First-principles data

When CsSc16Hf6Te36 (P2/m) is calculated with r2SCAN+rVV10, the decomposition energy ΔEd (compound minus competing phases) is 25 meV/atom and the electronic DOS g(EF) is 0.17 per eV per atom.